Simulation summary

Ti2RuAl3 (P3m1) by PET-OMAD-S (machine-learned potential) (remark: doubtful: the cell is unstable against strain in DFT) => polycrystalline shear modulus in the Voigt-Reuss-Hill approximation 38.62 GPa, isotropic Young's modulus in the Voigt–Reuss–Hill (VRH) scheme 104.3 GPa, C11 170.7 GPa, C12 90.62 GPa, C13 69.22 GPa, C33 252.7 GPa
ZrAuGa (F-43m) by PBEsol => heat of formation -0.59 eV per atom
Sn2Si3 (R-3m) by PET-OMAD-S (machine-learned potential) => volume per atom 25.4 Å^3/atom
LiHfRhPb (F-43m) by r2SCAN => low-frequency dielectric constant 29.1
MgTa2Sn (P4/mmm) by HSE06 (remark: doubtful: it includes the strain energy of another functional's geometry) => heat of formation 0.09 eV per atom
LaYCN2O2 (P3m1), at 15 GPa by GW (G0W0@PBE) => calculated bandgap energy 5.06 eV
LaAg4Zn2 (I4/mmm) by PBEsol => average DOS within approximately ±0.2 eV of the Fermi level 0.471 states/eV per atom, polycrystalline shear modulus in the Voigt-Reuss-Hill approximation 27.63 GPa, isotropic Young's modulus in the Voigt–Reuss–Hill (VRH) scheme 75.46 GPa, C11 131.0 GPa, C12 88.45 GPa, C13 57.37 GPa
CuNiSn4 (R-3m) by revTPSS => calculated bandgap energy 0.00 eV
AgLiAl2Se4 (I-4) by HSE06 => maximum zone-centre vibrational frequency of the computational cell 369.8 1/cm
Ti2Sn2TeS3Se4 (P1) by optB86b-vdW (remark: doubtful: it includes the strain energy of another functional's geometry) => heat of formation -0.59 eV per atom
K2HfTeO6 (Fm-3m), +2.4% uniaxial strain along [001], other dimensions held by r2SCAN => energy difference ΔE with respect to the unstrained lattice 8.156 meV atom⁻¹, axial stress under uniaxial loading (tensile positive) 8.095 GPa
Y3Si2N3O4 (I-4m2) by r2SCAN => calculated bandgap energy 1.88 eV
NbSn2 (I4/mcm) by PBEsol (remark: without LO-TO splitting) => highest Γ-point phonon frequency 240 1/cm
Fr2Ga2Sb2O (C2/m) by r2SCAN => volume per atom 32.1 Å^3/atom
Sr3CaO8 (P2) by MS2 (remark: doubtful: it includes the strain energy of another functional's geometry) => heat of formation -2.12 eV per atom
Hf2GaC (R-3m), +1.5% [11-20] uniaxial strain by HSE06 => calculated bandgap energy 0.00 eV
In5GaAs2Sb4 (Cm) by HSE06 => volume per atom 31.7 Å^3/atom
In5As3SO2 (Pmm2) by PBEsol => heat of formation -0.48 eV per atom
HfZrCSe (R3m) by SevenNet-0 (machine-learned potential) => heat of formation -1.20 eV per atom
BaSrRhNiO6 (F-43m) by HSE06 => heat of formation -1.65 eV per atom
Ga2Al2As3Bi (Cmm2) by r2SCAN (remark: without LO-TO splitting) => highest Γ-point phonon frequency 354 1/cm
Sc2AsSe (Pmmn) by LDA => average DOS within approximately ±0.2 eV of the Fermi level 0.349 states/eV per atom
BaAg4Sb2 (R-3m), lattice fixed to that of SrAg4Sb2 by r2SCAN (remark: without LO-TO splitting) => highest Γ-point phonon frequency 146 1/cm
Zr5Mo (C2/m), +2.4% biaxial strain in the (001) plane, other dimensions held by HSE06 => calculated bandgap energy 0.00 eV
Lu2NS (P63/mmc) by PET-OMat-S (machine-learned potential) => polycrystalline shear modulus in the Voigt-Reuss-Hill approximation 85.31 GPa, isotropic Young's modulus in the Voigt–Reuss–Hill (VRH) scheme 207.7 GPa, C11 230.8 GPa, C12 62.22 GPa, C13 71.97 GPa, C33 229.4 GPa
Co4CdInGe4 (C2/m) by r2SCAN => average distance d_avg from Cd to the 6 nearest atoms 2.603 angstrom, average distance d_avg from In to the 6 nearest atoms 2.575 angstrom
Ta2NiAl3 (P63/mmc), at 5 GPa by r2SCAN => a-axis lattice constant 5.042 angstrom, cell length c 7.741 angstrom, volumetric mass density 9.772 g/cm3, average distance from each atom to its closest neighbor 2.557 angstrom, minimum first-shell distance around Ta 2.817 angstrom, longest center-to-vertex distance in the Ta coordination polyhedron 3.096 angstrom
NbTa3Si2 (Fmm2) by PBEsol => volume per atom 15.9 Å^3/atom
AgHg2InSeS3 (Cm) by r2SCAN => volumetric mass density 6.350 g/cm3, average distance from each atom to its closest neighbor 2.524 angstrom, a-axis lattice constant 8.447 angstrom, cell parameter along the b axis 8.440 angstrom, cell length c 7.207 angstrom, conventional unit cell angle β 125.6 °
RhPd3 (I4/mmm), on the lattice of RhCu3 by HSE06 => calculated bandgap energy 0.00 eV
YIr3B2 (P6/mmm) by AM05+U => average DOS within approximately ±0.2 eV of the Fermi level 0.331 states/eV per atom
ScCu4Ga (F-43m) by HSE06 => aggregate compressional wave velocity VP 5.194 km/s, polycrystalline transverse sound velocity 2.879 km/s, elastic Debye temperature θD 396.5 K